Simulation summary

PBEsol predicts that orthorhombic ordered Zn₀.₇₅Hg₀.₂₅S₀.₇₅Te₀.₁₂₅Se₀.₁₂₅ [No. 44] (+0.8% (001) biaxial strain) has a V/N of 22.2 Å³/atom.
r2SCAN predicts that Ta3Os [Pm-3n] (-0.75% uniaxial strain along [110]) has a computed energy band gap of 0.00 eV.
PET-OMat-S (machine-learned potential) predicts that tetragonal chromium nitride (Cr₈N) [No. 136] (same cell size and shape as V₈N) has an elastic modulus C44 of 90.30 GPa, a Poisson's ratio from the Hill-averaged bulk and shear moduli of 0.280, a longitudinal wave velocity of the polycrystalline aggregate of 6.868 km/s, a transverse elastic wave velocity in the polycrystal of 3.796 km/s and a θ_D from the mean sound velocity of 541.3 K.
optPBE-vdW gives rhombohedral Fe-Co-Al compound Fe₃Co₂Al₃ [No. 160] (pressurized to 3 GPa) a total magnetic moment per atom of 0.41 μB/atom.
r2SCAN predicts that tetragonal zinc orthotitanate (-1.5% (001) biaxial strain) has a CBM effective mass of 1.82 mₑ.
SevenNet-l3i5 (machine-learned potential) predicts that trigonal Hg₄Mg₂SSe₅ [No. 156] (-3% (0001) biaxial strain, out-of-plane dimension fixed) has an E_strain of 17.43 meV/atom and a mean in-plane stress (negative in compression) of -3.403 GPa.
PBEsol predicts that monoclinic silver bismuth telluride (AgBiTe) [No. 15] has an isotropic shear modulus μ (Hill approximation) of 15.88 GPa, an E_VRH of 41.29 GPa, a Poisson's ratio from the Hill-averaged bulk and shear moduli of 0.300, a longitudinal wave velocity of the polycrystalline aggregate of 2.505 km/s, a transverse elastic wave velocity in the polycrystal of 1.339 km/s and a θ_D from the mean sound velocity of 147.1 K.
PBE0 gives C4Cl4S3 [P-1] (+0.75% biaxial strain in the (001) plane) a computed smallest valence-to-conduction band gap at the same k-point of 4.043 eV.
r2SCAN gives orthorhombic lanthanum gallate [No. 74] a heat of formation of -3.02 eV per atom.
PBEsol predicts that rhombohedral Al-Sn compound Al₆Sn₅ [No. 167] (remark: without LO-TO splitting) has a maximum zone-center phonon frequency (no LO-TO splitting) of 310 cm⁻¹.
LAK predicts that La2P [I4/mmm] (-2.25% biaxial strain in the (001) plane) has a near-Fermi-level density of states (DOS, window half-width ≈ 0.2 eV) of 1.103 states/eV per atom.
HSE06 predicts that tetragonal Hf-Fe-Ir compound HfFeIr₂ [No. 123] (remark: doubtful: the cell isn't fully relaxed) has a heat of formation of -0.75 eV per atom.
evGW0@r2SCAN predicts that rhombohedral lithium tantalum oxide (Li₇TaO₆) [No. 146] (+1% (101̄0) biaxial strain) has a computed energy band gap of 7.34 eV.
r2SCAN gives Co6PdNi [Pmm2] a theoretical density of 9.537 g/cm³, an average nearest-neighbor distance ⟨d_NN⟩ of 2.458 Å, a unit-cell edge length a of 2.543 Å, a unit-cell parameter b of 8.179 Å, a c of 4.342 Å and an average Pd-site bond length (12 nearest neighbors) of 2.557 Å.
PBEsol predicts that tetragonal Hf-Mn-Rh-Ru compound HfMnRhRu [No. 111] has a V/N of 15.0 Å³/atom.
HISS gives tetragonal GdCaSeS [No. 99] (remark: not the ground state) a total magnetic moment per atom of 1.81 μB/atom.
MACE-MPA-0 (machine-learned potential) predicts that MoAu2 [P6/mmm] has a lowest zone-center optical phonon frequency (negative if imaginary) of 36.21 cm⁻¹.
optB86b-vdW gives tetragonal ordered TiTa₀.₅Nb₀.₅NiGe₅ [No. 139] a near-Fermi-level density of states (DOS, window half-width ≈ 0.4 eV) of 0.504 states/eV per atom.
PET-OMat-S (machine-learned potential) predicts that tetragonal vanadium titanium tantalum oxide (VTiTaO₆) [No. 102] has a V/N of 11.2 Å³/atom.
PBEsol gives rhombohedral ordered Ti₂In₀.₅Ga₀.₅C [No. 166] a near-Fermi-level density of states (DOS, window half-width ≈ 0.2 eV) of 0.350 states/eV per atom, an isotropic shear modulus μ (Hill approximation) of 98.89 GPa, an E_VRH of 240.8 GPa, an elastic modulus C11 of 311.2 GPa, an elastic modulus C12 of 71.50 GPa and an elastic modulus C13 of 63.35 GPa.
PBEsol predicts that tetragonal strontium zirconium oxide (Sr₄Zr₃O₁₀) [No. 139] has a CBM effective mass of 0.51 mₑ.
PBEsol predicts that tetragonal Co-Pt compound CoPt₂ [No. 141] (collinear AFM, moments changing sign from one (110) plane to the next) has a near-Fermi-level density of states (DOS, window half-width ≈ 0.4 eV) of 1.580 states/eV per atom, a largest single-site spin moment (m_max) of 1.696 μB and an E − E(FM start) of 193.6 meV per Co atom.
HSE06 predicts that Ta4Pd [I4/m] has a computed energy band gap of 0.00 eV.
PET-OMat-S (machine-learned potential) gives monoclinic bismuth dioxide [No. 15] an isotropic shear modulus μ (Hill approximation) of 33.74 GPa, an E_VRH of 86.42 GPa, a Poisson's ratio from the Hill-averaged bulk and shear moduli of 0.281, a longitudinal wave velocity of the polycrystalline aggregate of 3.516 km/s, a transverse elastic wave velocity in the polycrystal of 1.941 km/s and a θ_D from the mean sound velocity of 261.7 K.